First-principles data

With DFT-PBEsol, we obtain for a substitutional Rh impurity at the Hf site (15-fold site) in Hf$_{5}$Si$_{3}$ in P6$_{3}$/mcm (1 in 20) a substitution energy of 1.12 eV. Calculations on a substitutional W impurity at the Si site (site 1 of 5) in SiC (carborundum) in P3m1 (1 in 20) with MACE-MPA-0 (machine-learned potential) yield a substitution energy of 3.34 eV. With OFR2, we obtain for a substitutional Ru impurity at the Si site in Ni$_{2}$ZrSi$_{2}$ in I4/mmm (1 in 10) (remark: doubtful: it includes the strain energy of another functional's geometry) a substitution energy of 2.61 eV. With DFT-r2SCAN, we obtain for Zr substituting for Nb in Sr2AlNbO6 in Fm-3m (1 in 4) (remark: doubtful) a substitution energy of 0.89 eV. With MS1, we obtain for Bi substituting for Hf (site 2 of 3) in Hf3ZrS5Se3 in P3m1 (1 in 9) (remark: doubtful: it includes the strain energy of another functional's geometry) a substitution energy of 5.00 eV. With DFT-r2SCAN, we obtain for a substitutional Te impurity at the S site in GaPSSe$_{3}$ in P1 (1 in 6) a substitution energy of 0.84 eV. Calculations on a substitutional Co impurity at the Zn site in orthorhombic zinc silicon nitride (1 in 8) with DFT-r2SCAN yield a substitution energy of 1.10 eV. Calculations on a substitutional In impurity at the Al site in Al$_{2}$RhZr in P4/mmm (1 in 16) with DFT-PBEsol yield a substitution energy of 1.00 eV. Calculations on Sb substituting for Se in CdHg2S2Se in C2 (1 in 4) with MACE-MPA-0+D3(BJ) (machine-learned potential) yield a substitution energy of 0.99 eV. Calculations on a substitutional As impurity at the P site (7-fold site) in WNa$_{6}$P$_{4}$ in P6$_{3}$mc (1 in 16) with DFT-r2SCAN yield a substitution energy of 0.06 eV. Calculations on a substitutional Pt impurity at the Pd site (site 1 of 5) in Pd$_{14}$MgSb in P4/mmm (1 in 28) with DFT-HSE06 yield a substitution energy of -0.01 eV. With DFT-HSE06, we obtain for I substituting for Te (site 2 of 3) in Cd2ZnTe3 in Cc (1 in 18) (remark: doubtful: it includes the strain energy of another functional's geometry) a substitution energy of 1.39 eV. Calculations on a substitutional Y impurity at the Pd site in delafossite CoPdO$_{2}$ in R$\bar{3}$m (1 in 7) with optB88-vdW (remark: doubtful: it includes the strain energy of another functional's geometry) yield a substitution energy of -4.23 eV. With MACE-MPA-0 (machine-learned potential), we obtain for a substitutional Cd impurity at the Al site in β-dialuminium titanium pentaoxide (1 in 12) a substitution energy of 6.55 eV. Calculations on a substitutional Ga impurity at the Sc site (site 2 of 3) in AlSc$_{3}$Y$_{2}$N$_{6}$ in C2 (1 in 9) with r²SCAN+SOC yield a substitution energy of 3.99 eV. Calculations on a substitutional Pb impurity at the Ga site (site 4 of 8) in ordered GaAs$_{0.5}$Sb$_{0.5}$ in Cm (1 in 24) with DFT-PBEsol (remark: doubtful) yield a substitution energy of 1.32 eV. Calculations on a substitutional Al impurity at the Mo site (site 1 of 2) in δ3-molybdenum mononitride (1 in 16) with DFT-PBEsol (remark: doubtful: a reported test of magnetic order or of stability may not show what is said of it) yield a substitution energy of 0.34 eV. With DFT-r2SCAN, we obtain for Al substituting for Ga in Hf4AuGaN2 in P-6m2 (1 in 4) a substitution energy of 0.24 eV. With DFT (LDA), we obtain for a substitutional Ni impurity at the Au site (next to 1 Au, 4 Bi, 4 Cu and 1 Sn) in BiSnCu$_{2}$Au$_{2}$ in I4mm (1 in 10) (remark: doubtful: it includes the strain energy of another functional's geometry) a substitution energy of 0.36 eV. With MS-PBEl, we obtain for Sn substituting for Zr in Y3Zr2N4 in P-3m1 (1 in 8) (remark: doubtful: it includes the strain energy of another functional's geometry) a substitution energy of 5.83 eV. Calculations on a substitutional Si impurity at the Al site in Al$_{2}$SrP$_{2}$ in P6$_{3}$/mmc (1 in 12) with DFT-PBEsol yield a substitution energy of 1.02 eV. With vdW-DF3-opt1, we obtain for a substitutional Ag impurity at the Si site in Nb$_{3}$Si$_{2}$ in P4/mbm (1 in 12) (remark: doubtful: it includes the strain energy of another functional's geometry) a substitution energy of 2.12 eV. With PET-OMat-S (machine-learned potential), we obtain for Sb substituting for Ge (8-fold site) in HfGe2 in C2/c (1 in 20) a substitution energy of 0.55 eV. With DFT-PBEsol, we obtain for a substitutional Bi impurity at the Sb site in Co$_{3}$La$_{3}$Sb in P6$_{3}$/m (1 in 4) a substitution energy of 0.33 eV. Calculations on Fe substituting for Pt in 1T-PtS2 in P-3m1 (1 in 9) with rVV10 yield a substitution energy of 0.31 eV. Calculations on a substitutional Te impurity at the S site (site 2 of 6) in Cd$_{7}$S$_{6}$Se in R3m (1 in 18) with DFT-PBEsol (remark: doubtful: it relaxed to a cell whose proportions differ from the given one's by over 8%) yield a substitution energy of 0.73 eV. With DFT-PBEsol, we obtain for nitrogen at the oxygen position (site 4 of 4) in RbSO4F in P-1, triclinic (1 in 16) a substitution energy of 2.10 eV. With DFT-r2SCAN, we obtain for a substitutional Se impurity at the P site (6-fold site) in Mo$_{2}$P$_{3}$ in P$\bar{6}$m2 (1 in 21) a substitution energy of 1.69 eV. With DFT-HSE06, we obtain for a substitutional Bi impurity at the Mg site in chalcopyrite magnesium germanium diphosphide (1 in 10) (remark: doubtful: it includes the strain energy of another functional's geometry) a substitution energy of 3.48 eV. With optPBE-vdW, we obtain for a substitutional Sc impurity at the Ti site in PtCoMnTi in F$\bar{4}$3m (1 in 8) (remark: doubtful: it includes the strain energy of another functional's geometry) a substitution energy of -0.33 eV. Calculations on a substitutional Ge impurity at the Fe site in FeLa$_{2}$LiO$_{6}$ in R$\bar{3}$ (1 in 4) with N12 (remark: not the ground state) yield a substitution energy of -0.78 eV. With optB88-vdW, we obtain for a substitutional W impurity at the Ta site in RhVTa$_{2}$ in P4$_{2}$/mmc (1 in 16) (remark: doubtful: it includes the strain energy of another functional's geometry) a substitution energy of 0.39 eV.